Sr12Cu5In (Immm, orthorhombic); DFT (r2SCAN); resistivity times mean free path along worst axis 54.1 ×10⁻¹⁶ Ω m²
W7Mo5 (C2/m); DFT (r2SCAN); resistivity times mean free path along worst axis 9.29 ×10⁻¹⁶ Ω m²
Ru3CuAl4 (Pmmm, orthorhombic); DFT (r2SCAN); resistivity times mean free path along worst axis 20.7 ×10⁻¹⁶ Ω m²
Zr3Si (Pnma); DFT (r2SCAN); resistivity times mean free path along worst axis 35.3 ×10⁻¹⁶ Ω m²
Ni2GaAs (P21/c, monoclinic); DFT (r2SCAN); resistivity times mean free path along worst axis 20.7 ×10⁻¹⁶ Ω m²
RhAs4 (P21/c, monoclinic); DFT (r2SCAN); resistivity times mean free path along worst axis 92.0 ×10⁻¹⁶ Ω m²
YIr2Si2 (I4/mmm, tetragonal); DFT (r2SCAN); resistivity times mean free path along worst axis 20.9 ×10⁻¹⁶ Ω m²
BaAu2Zn (Pnma, orthorhombic); DFT (r2SCAN); resistivity times mean free path along worst axis 29.2 ×10⁻¹⁶ Ω m²